Ag₅CuSe₄ (Immm, #71)
functional: DFT (r2SCAN)
R(450 nm): 31 %
R(550 nm): 27 %
R(633 nm): 22 %
R(650 nm): 21 %

HfTi₂PdN (P4/mmm, #123)
functional: DFT (r2SCAN)
R(450 nm): 51 %
R(550 nm): 48 %
R(633 nm): 49 %
R(650 nm): 50 %

La₄Ag₃Si (P4/mmm, #123)
functional: DFT (r2SCAN)
R(450 nm): 46 %
R(550 nm): 54 %
R(633 nm): 50 %
R(650 nm): 49 %

ZrNi2Si2 (I4/mmm)
functional: DFT (r2SCAN)
R(450 nm): 41 %
R(550 nm): 43 %
R(633 nm): 45 %
R(650 nm): 45 %

Ba₂Mg₂Ga (C2/c, #15)
functional: DFT (r2SCAN)
R(450 nm): 55 %
R(550 nm): 55 %
R(633 nm): 55 %
R(650 nm): 55 %

Pt₁₂In₃Sn (P4/mmm, #123)
functional: DFT (r2SCAN)
R(450 nm): 60 %
R(550 nm): 67 %
R(633 nm): 64 %
R(650 nm): 64 %

Pt₂Ge (P4/nmm, #129)
functional: DFT (r2SCAN)
R(450 nm): 48 %
R(550 nm): 52 %
R(633 nm): 55 %
R(650 nm): 56 %

Mg₇Rh₂Sn₂ (Immm, #71)
functional: DFT (r2SCAN)
R(450 nm): 57 %
R(550 nm): 55 %
R(633 nm): 56 %
R(650 nm): 55 %